r²SCAN predicts that the neutral As vacancy (site 2 of 5) in Al5 As5 In1 Sb1 (Cm) (36-atom supercell, elemental reference states) (remark: doubtful) has a defect formation enthalpy ΔHf of 3.77 eV. vdW-DF2 predicts that the neutral Ir vacancy (site 3 of 5) in Hf3 Ir12 Sc1 (P4/mmm) (32-atom supercell, elemental reference states) (remark: doubtful: it includes the strain energy of another functional's geometry) has a defect formation enthalpy ΔHf of 1.24 eV. SevenNet-l3i5 (machine-learned potential) gives the neutral Al vacancy (site 2 of 2) in Al3 N8 Sc5 (P4mm) (32-atom supercell, elemental reference states) a defect formation enthalpy ΔHf of 5.79 eV. LDA gives a neutral Cs vacancy in Cs2LiYI6 (Fm-3m) (40-atom cell, from the pure elements) (remark: doubtful: it includes the strain energy of another functional's geometry) a defect formation enthalpy ΔHf of 4.35 eV. PBEsol gives neutral antisite vanadium on the Ag sublattice (site 1 of 2) in Ag3 Pd12 V1 (P4/mmm) (32-atom supercell, elemental reference states) (remark: doubtful) a defect formation enthalpy ΔHf of -0.97 eV. PET-MAD-S 1.6 (machine-learned potential) gives the neutral Ta vacancy in Mg1 Pd9 Ta2 (P4/mmm) (24-atom supercell, elemental reference states) a defect formation enthalpy ΔHf of 1.81 eV. PET-OMat-S (machine-learned potential) gives the neutral Sb vacancy (site 3 of 3) in La2 Mn1 Rh3 Sb4 (P-4m2) (30-atom supercell, elemental reference states) a defect formation enthalpy ΔHf of 2.63 eV. HSE06 predicts that the neutral Ca vacancy (next to 3 Au and 4 Pt) in Au1 Ca2 Pt1 (Amm2) (24-atom supercell, elemental reference states) (remark: doubtful: it includes the strain energy of another functional's geometry) has a defect formation enthalpy ΔHf of 2.94 eV.